Simulation summary

crystal	system	method	remark	result
fluorinated monoclinic HfO2(-111), with 18.3 F per nm²	one impact of a neutral 25 eV H atom, incident along the normal, on a line that passes 1.14 Å from F 1.0 Å above the top and 1.30 Å from Hf 0.5 Å below the top, slab at 0 K, depths below the host's highest atom, negative above it	r2SCAN molecular dynamics	the slab is thin for this impact; one trajectory, not a mean	projectile depth after 0.1 fs -3.54 Å; projectile depth after 1 fs -2.91 Å; projectile depth after 2 fs -2.28 Å; projectile depth after 2.9 fs -1.65 Å; projectile depth after 3.8 fs -1.02 Å; projectile depth after 4.8 fs -0.39 Å
silicon (100) (clean p(2×2) buckled-dimer starting surface, added fluorine coverage 13.5 nm⁻²)	one impact of a neutral 25 eV Ar atom, incident along the normal, aimed at a point 0.1 Å from the highest Si atom, on a line that passes 1.30 Å from F 0.8 Å above the top and 1.50 Å from F 0.6 Å above the top, slab at 0 K, depths below the host's highest atom, negative above it	r2SCAN molecular dynamics	one trajectory, not a mean	projectile depth after 1.2 fs -3.75 Å; projectile depth after 7.1 fs -3.10 Å; projectile depth after 13.1 fs -2.45 Å; projectile depth after 19.6 fs -1.81 Å; projectile depth after 24.7 fs -1.46 Å; projectile depth after 36.4 fs -1.33 Å
clean Pt(111) surface	one impact of a neutral 6.8 eV Xe atom, 45° off normal, 0 K slab, initial line of flight 0.97 and 1.34 Å from two Pt atoms of the top layer, depth z positive into the slab from the outermost host atom	r2SCAN molecular dynamics	one trajectory, not a mean	projectile depth after 129 fs -1.80 Å; projectile depth after 135 fs -1.80 Å; projectile depth after 193 fs -2.42 Å; projectile depth after 246.9 fs -3.24 Å; projectile depth after 273.8 fs -3.65 Å; projectile depth after 327.9 fs -4.46 Å
rearranged form of amorphous SiO2 with F	one impact of a neutral 5 eV H atom, normally incident, aimed 0.56 Å from F at depth 1.4 Å and 0.92 Å from Si at depth 2.3 Å, substrate temperature 0 K, depths relative to the highest substrate atom, negative above it	r2SCAN molecular dynamics	one trajectory, not a mean; a learned potential made the glass	projectile depth after 13 fs 0.83 Å; projectile depth after 15.3 fs 0.72 Å; projectile depth after 22 fs 0.37 Å; projectile depth after 29.2 fs -0.09 Å; projectile depth after 37.5 fs -0.97 Å; projectile depth after 46.2 fs -2.36 Å